DFT results

Q: What does PBE give for Zr2GaSi3 (C2/m, No. 12)?
A: The volume per atom is 17.2 Å³/atom.

Q: What does MACE-MPA-0 (machine-learned potential) give for LaMn2Ge2 (I4/mmm) (-1.5% biaxial strain in the (001) plane)?
A: The volume per atom is 18.4 Å³/atom.